Crystal; Space group; Theory; net magnetization [μB per atom]
Sc5Co2Bi; I4/mcm; r2SCAN; 0.00
Na3LaNp2Se6; C2/m; r²SCAN+rVV10; 0.67